Computed values

## MnSn2Ti6 (P-62m, no. 189)
r2SCAN meta-GGA results
normalized volume derivative of the magnetic moment, (V/M)(dM/dV): 5.51
bulk modulus (K): 111 GPa